Crystal	Space group	Case	measured	Theory	Result
cubic RbAsCl$_6$	#216	-	-	r2SCAN+rVV10	density 2.68 g/cm3; energy above the convex hull of competing phases 23 meV atom⁻¹; E$_{coh}$ per atom 2.58 eV/atom
rhombohedral ZnAlPSe	#160	-	-	DFT-r2SCAN	heat of formation -0.8 eV/atom
rhombohedral In$_7$B$_6$Se$_6$	#148	-	-	DFT-r2SCAN	average volume per atom 27 Å³ per atom
tetragonal Zn$_2$PtO$_4$	#91	-	-	DFT-r2SCAN	heat of formation -1.2 eV/atom
tetragonal Tl$_2$In$_4$GeSe$_8$	#75	-	-	r2SCAN+rVV10	density 6.33 g/cm3; E$_{coh}$ per atom 3.27 eV/atom
cubic Cu$_7$Al	#225	-	-	DFT-r2SCAN	lowest principal value of ρ$_e$-ph at 300 K from r2SCAN with any correction for spin-orbit interaction 3.53 uOhm cm
orthorhombic Li$_4$ON$_2$	#44	-	-	isotropic Eliashberg theory in r2SCAN	r2SCAN superconducting transition temperature from isotropic Eliashberg theory 0.0 K
orthorhombic ZnFe$_2$S$_3$	#36	-	-	DFT-r2SCAN	maximum local magnetic moment 3.18 Bohr magnetons; μ$_{0M}$ 0.00 T; FM stabilisation energy against the most favourable competing order -144 meV per magnetic atom
cubic ZnBe$_3$Te$_4$	#215	temperature: 300	-	Boltzmann equation in PET-MAD, on a structure that the potential relaxed and DFT didn't	mean phonon thermal conductivity κ$_{ph}$ at 300 K from the Peierls-Boltzmann equation with a learned interatomic potential 26.44 W/(m K); MLIP-BTE lattice thermal conductivity κ$_L$ in the best-conducting direction at 300 K 26.44 W/(m K); smallest eigenvalue of κ$_{lat}$ (ML potential, phonon BTE, T = 300 K) 26.44 W/(m K); max-to-min anisotropy ratio of the phonon thermal conductivity at 300 K from BTE calculations with a machine-learned force field 1.00; mean phonon thermal conductivity κ$_{ph}$ at 300 K for isotopically pure material (Boltzmann transport, machine-learned force field) 29.39 W/(m K); mean relative phonon linewidth at 300 K (BTE, machine-learning potential) 0.51 %
tetragonal Li$_4$WO$_5$	#79	-	-	r2SCAN+U	high-frequency dielectric constant ε$_∞$ 3.81; frequency of the lowest-lying optic mode at the zone centre 174 cm-1; wavenumber of the highest vibrational mode at the Brillouin zone center with TO–LO splitting 861 cm-1; lowest polar transverse optical phonon frequency ω$_{TO}$ 174 cm-1; Δn(0) 0.92
tetragonal W$_4$Cu$_2$Ga$_7$Al$_2$Ge	#111	-	-	Meep, on r2SCAN	extinction ratio of the wire grid at 365 nm 51.9 dB; optical transmission through the wire-grid polarizer (WGP) at 365 nm 59 %
orthorhombic KCdCl$_3$	#62	-	density = 3.33 g/cm³ (E24)	r2SCAN+rVV10	density 3.42 g/cm3; energy above the convex hull of competing phases -29 meV atom⁻¹; E$_{coh}$ per atom 3.06 eV/atom